Computed values

- ZnNi4O5 [Immm]: r2SCAN+U electrons per atom (filled shells, Zn 3d) 9.9, band centre from the valence band top (filled shells, Zn 3d) -4.91 eV, electrons per atom (filled shells, Ni 3d) 8.2, band centre from the valence band top (filled shells, Ni 3d) -2.88 eV, electrons per atom (filled shells, O 2p) 5.3, band centre from the valence band top (filled shells, O 2p) -3.39 eV
- Mg4Zn3Ga4 [P2/m]: DFT (r2SCAN) permittivity at 633 nm (ε1) -12, permittivity at 633 nm (ε2) 29
- Tl5PuSe4 [C2/m]: r2SCAN+rVV10 electron mass (along b) 0.25 m_e, electron mass (at 16° from the normal to the ab plane) 0.26 m_e, electron mass (at 16° from a) 0.77 m_e
- PrMnGeO5 [P-1]: r2SCAN+U electrons per atom (filled shells, Ge 4p) 1.0, band centre from the valence band top (filled shells, Ge 4p) -4.96 eV, electrons per atom (filled shells, O 2p) 5.0, band centre from the valence band top (filled shells, O 2p) -3.22 eV
- TlCoF4 [C2/c]: r2SCAN+U hole mass (at 18° from a) 1.6 m_e, hole mass (along b) 1.8 m_e, hole mass (at 18° from the normal to the ab plane) 3.5 m_e
- LiAu2F8 [C2/m]: r2SCAN+rVV10 nearest neighbours (Au–F) 1.90 Å, nearest neighbours (Li–F) 1.90 Å
- CoNiSb6 [C2/m]: DFT (r2SCAN) resistivity times mean free path along worst axis 39.5 ×10⁻¹⁶ Ω m²
- Lu(OH)2Br [P21/m]: r2SCAN+rVV10 bulk modulus 58 GPa
- BiIrO4 [P21/c]: DFT (r2SCAN) mean Bader charge (Bi) 2.10 e, mean Bader charge (Ir) 2.00 e, mean Bader charge (O) -1.02 e
- V5W5Cr2 [C2/m]: DFT (r2SCAN) elastic constant (C44) 126 GPa, elastic constant (C55) 69.5 GPa, elastic constant (C66) 79.2 GPa, elastic constant (C15) -1.4 GPa, elastic constant (C25) -3.9 GPa, elastic constant (C35) 3.7 GPa
- C20H10O18Sm2 [P-1]: r2SCAN+rVV10 electrons per atom (filled shells, Sm 5d) 1.2, band centre from the valence band top (filled shells, Sm 5d) -4.07 eV, electrons per atom (filled shells, H 1s) 0.5, band centre from the valence band top (filled shells, H 1s) -6.46 eV, electrons per atom (filled shells, C 2p) 2.4, band centre from the valence band top (filled shells, C 2p) -5.16 eV
- YCu4As2 [P42/mnm]: DFT (r2SCAN) wavelength (dip in reflectance) 660 nm, reflectance (dip in reflectance) 44 %
- AgSn2BrCl4 [C2/m]: hybrid DFT (HSE06) theoretical least direct gap 3.46 eV, theoretical band gap with spin-orbit coupling 3.22 eV, theoretical least direct gap with spin-orbit coupling 3.39 eV
- PtCu5Au4 [P4/mmm]: DFT (r2SCAN) states at the Fermi level 0.29 per eV per atom
- NbAuZnGa [Pmmm]: DFT (r2SCAN) volume 16.0 Å³/atom
- Nb3RuB7 [Cmcm]: DFT (r2SCAN) formation energy -0.61 eV/atom
- Sc3Mg3Rh2 [P-62m]: DFT (r2SCAN) interband ε2 (3 eV) 9.8, interband ε2 (5 eV) 6.2
- Sr2LaSbO6 [R-3]: DFT (r2SCAN) bulk over shear modulus 2.55, longitudinal sound speed 5.76 km/s, transverse sound speed 2.92 km/s, mean sound speed 3.27 km/s, Debye temperature 393 K, minimum lattice thermal conductivity 1.0 W/(m K)
- CaRh4As3 [P4/mmm]: DFT (r2SCAN) interband ε2 (0.5 eV) 25, interband ε2 (0.75 eV) 33, interband ε2 (1 eV) 35, interband ε2 (1.25 eV) 32, interband ε2 (1.5 eV) 26, interband ε2 (2 eV) 23
- CaYMo2O6 [Pm]: r2SCAN+U electron density of states mass 12 m_e, effective density of conduction states at 300 K 9.9e+20 per cm³, distance to the next conduction band of its spin 0.00 eV, hole mass 5.0 m_e, hole density of states mass 5.2 m_e, effective density of valence states at 300 K 3e+20 per cm³
- Y2Mg2Co [C2/c]: DFT (r2SCAN) resistivity times mean free path along worst axis 33.9 ×10⁻¹⁶ Ω m²
- C18H32CdN6O8 [C2]: r2SCAN+rVV10 electrons per atom (filled shells, C 2p) 2.6, band centre from the valence band top (filled shells, C 2p) -4.87 eV, electrons per atom (filled shells, O 2p) 4.7, band centre from the valence band top (filled shells, O 2p) -2.65 eV
- La2W3Si4 [P21/c]: DFT (r2SCAN) states at the Fermi level 0.37 per eV per atom
- Hf2Fe5B4 [Fmmm]: DFT (r2SCAN) states at the Fermi level 0.48 per eV per atom